Calculated properties

- gaseous YCp2H⁻, doublet, anion of: bis(cyclopentadienyl)hydridoyttrium: ωB97X-D3(BJ) minimum center–ligand bond length r(Y–C) 2.620 Å, longest Y–C distance from the central atom to a ligand 2.674 Å, Y–H distance (center to ligand) 2.046 Å, angle subtended at Y by the centres of the cyclopentadienyl rings 129 °, ∠Cp–Y–H 106 °